1. anatase-type ZrO2, (110) surface, 7.1 Å thick: HSE06@PBE electron affinity 1.9 eV [experimental value: ZrO2 (phase not stated): electron affinity = 2.4 eV]
2. Pt3Se2S4, atomically thin sheet: DFT (r2SCAN) electron affinity 4.6 eV